At the PBEsol level, orthorhombic Co2NiAgAl4 (1 0 0) (Cmmm, orthorhombic) (slab thickness = 9.1 Å) shows a surface energy per unit area of 1.96 J/m^2.